DFT results

Q: What does r2SCAN give for GaAl2 (space group Pnma)?
A: The absorption of a small sphere in water (400 to 700 nm) is 2.1 μm²/μm³ and the absorption of a small sphere in water (700 to 1350 nm) is 0.77 μm²/μm³.

Q: What does r2SCAN give for Ag5Zn2In2 (space group P-1)?
A: The mean Bader charge (Ag) is -0.19 e, the mean Bader charge (Zn) is 0.24 e and the mean Bader charge (In) is 0.23 e.

Task: estimate the r2SCAN+rVV10 shifted to the HSE06 gap result for monoclinic C4H2N5O6Rb (space group No. 7).
Answer: refractive index at long wavelengths 1.77, electronic permittivity 3.12, refractive index at 589 nm 1.83, birefringence at long wavelengths 0.260, birefringence at 589 nm 0.274 and Abbe number 16

Task: estimate the r2SCAN+rVV10 result for triclinic C24H24N2O12 (space group No. 2).
Answer: calculated least direct gap 1.43 eV

Task: estimate the r2SCAN result for tetragonal Cu2AgSbSe4 (space group No. 121).
Answer: shear modulus 18.8 GPa, Young's modulus 50.9 GPa, Poisson ratio 0.36, density 5.78 g/cm³, hydrostatic bulk modulus 59.0 GPa and universal anisotropy index 0.91

Task: estimate the r2SCAN result for NiPtZn3Sn2 (space group P63/mmc).
Answer: field gradient Vzz (Ni) 1.10 ×10²¹ V/m², field gradient's asymmetry (Ni) 0.00, quadrupole coupling size (Ni) 4.32 MHz, highest NQR line (Ni) 2.16 MHz, field gradient Vzz (Sn) -5.21 ×10²¹ V/m² and field gradient's asymmetry (Sn) 0.00

Task: estimate the r2SCAN result for orthorhombic W6NbTa (space group No. 65).
Answer: shear modulus 128 GPa, Young's modulus 335 GPa, Poisson ratio 0.31, density 17.5 g/cm³, hydrostatic bulk modulus 287 GPa and universal anisotropy index 0.10

Q: What does r2SCAN+rVV10 give for C6H3Br3O2 (space group P212121)?
A: The mean electron effective mass is 1.00 m_e.